Calculated properties

HSE run on Ga2LaNiRh [P4/nmm, No. 129] finished: calculated energy gap = 0.00 eV
optB88-vdW run on arsenopyrite-type iridium dinitride, lutetium dopant on an iridium site (LuIr), substitution level 1/12 finished: calculated HOMO-LUMO gap = 0.031 eV
r²SCAN run on Ti5In4Ga [P4/mmm] finished: cell parameter a = 2.949 Å, unit-cell edge length c = 20.95 Å, ρ = 6.999 g/cm³, average nearest-neighbor distance = 2.896 Å, shortest interatomic contact = 2.772 Å
GGA-PBEsol run on CoNi4Pd [Cm, No. 8], iron dopant on a nickel site (FeNi) (site 1 of 4), substitution level 1/24 finished: mean density of states in a window of roughly ±0.4 eV centred on EF = 1.266 states/eV per atom, spin polarisation in the vicinity of the Fermi level = -66.98 %, total magnetic moment per cell = 30.79 Bohr magnetons, largest single-site spin moment (m_max) = 2.862 Bohr magnetons
GGA-PBEsol run on Co12CuPd3 [P-6m2, No. 187] finished: mean density of states in a window of roughly ±0.4 eV centred on EF = 0.982 states/eV per atom, spin polarisation in the vicinity of the Fermi level = -57.03 %, largest single-site spin moment (m_max) = 1.668 Bohr magnetons, ΔE_mix vs. P-6m2 Co3Cu and P-6m2 Co3Pd = -8.357 meV per atom
mBEEF run on rocksalt magnesium selenide, bismuth dopant on a selenium site (BiSe), substitution level 1/27 (remark: doubtful: it includes the strain energy of another functional's geometry) finished: substitution energy E_sub = 4.26 eV
r²SCAN run on ZrRuSi [Cc], neutral Ru-on-Zr antisite (11-fold site), 36-atom cell finished: average nearest-neighbor outward relaxation at the defect site = -0.041 Å, max. displacement of host atoms = 0.584 Å
AM05 run on Ni5In [Cmmm], (100) surface, 5.5 Å film (remark: doubtful: it includes the strain energy of another functional's geometry) finished: surface energy = 2.32 J m⁻²
GGA-PBEsol run on pyrite-type palladium diselenide, (001)-oriented surface, 6.2 Å thick layer finished: surface energy = 0.32 J m⁻²
HSE run on rutile-type ruthenium oxide, zirconium dopant on a ruthenium site (ZrRu), 12.5% Zr substitution finished: mean density of states in a window of roughly ±0.4 eV centred on EF = 0.236 states/eV per atom
PET-OMat-S (machine-learned potential) run on Ga2Pt2Rh [P-3m1, No. 164] finished: cell volume per atom = 15.9 Å^3/atom
PET-OMAD-S (machine-learned potential) run on MgRh2Al [P4/mmm] finished: bulk modulus B = 150 GPa
HISS run on Sc2MnGe2 [P4/mbm], (100) surface, 13.0 Å film (remark: not the ground state) finished: calculated energy gap = 0.00 eV
WC run on Ag3NO3Se [R3c, No. 161], bromine dopant on a selenium site (BrSe), substitution level 1/4 (remark: doubtful: it includes the strain energy of another functional's geometry) finished: substitution energy E_sub = 2.19 eV
N12 run on RbKTlFeO4 [I-4] (remark: not the ground state) finished: bulk modulus B = 44 GPa
SevenNet-0 (machine-learned potential) run on AgGdMg [P-62m, No. 189], (10-10)-oriented surface, 6.6 Å thick layer (remark: not the ground state; doubtful: the cell's symmetry or starting geometry may have kept it from a lower structure) finished: surface energy = 1.10 J m⁻²
GGA-PBEsol run on Co9TiV2 [P4/mmm, No. 123], molybdenum dopant on a vanadium site (Mo_V), substitution level 1/8 finished: substitution energy E_sub = 0.54 eV
r²SCAN run on Al8FeMnPd4 [P2/m, No. 10] finished: mean nearest-neighbour (NN) distance of manganese for a coordination number of 14 = 2.775 Å, mean nearest-neighbour (NN) distance of iron for a coordination number of 14 = 2.739 Å
r²SCAN run on CdMgSe3Zn [P6_3mc, No. 186], neutral zinc antisite on the cadmium site (ZnCd), supercell size: 36 atoms finished: calculated largest eigenvalue gap in the neighborhood of the Fermi level = 1.631 eV, calculated HOMO-LUMO gap = 1.631 eV
r²SCAN run on Ni3Rh2 [Immm, No. 71], (001)-oriented surface, 6.4 Å thick layer finished: average nearest-neighbor distance = 2.474 Å, slab thickness between the outermost nuclei = 4.935 Å, shortest interatomic contact = 2.467 Å
MS0 run on S3Sc4Se [Cmmm, No. 65] finished: mean density of states in a window of roughly ±0.4 eV centred on EF = 0.460 states/eV per atom
r²SCAN+rVV10 run on Sc3FeIn3Ge2 [P31m], neutral Sc-on-Ge antisite, 27-atom cell finished: mean density of states in a window of roughly ±0.4 eV centred on EF = 0.596 states/eV per atom
GGA-PBEsol run on La2PdRh2 [P4/mbm, No. 127], (101)-oriented surface, 6.9 Å thick layer finished: mean density of states in a window of roughly ±0.2 eV centred on EF = 0.370 states/eV per atom
HSE run on Cd2SSe [Pmmn], (100) surface, 5.8 Å film finished: mean density of states in a window of roughly ±0.2 eV centred on EF = 0.111 states/eV per atom